compound  case  theory  calculated bandgap [eV]
ordered InTe₀.₂₅Se₀.₂₅S₀.₅  sheet, -1% uniaxial strain in its plane, at right angles to a shortest lattice vector  HSE06@PBE  2.16
spinel tricobalt tetrasulfide  +0.75% biaxial strain in the (001) plane  PBEsol  0.00